Computed values

r²SCAN+U run on V2HoCaO6 (space group Pc) finished: shear modulus = 100 GPa, Young's modulus = 257 GPa
r2SCAN run on AgCoHf4 (space group F-43m) finished: shear modulus = 46 GPa, Young's modulus = 124 GPa
r2SCAN run on Dy2PbN (space group P63/mmc) finished: shear modulus = 58 GPa, Young's modulus = 145 GPa
r2SCAN run on Nb5Al2C3 (space group R-3m) finished: shear modulus = 135 GPa, Young's modulus = 330 GPa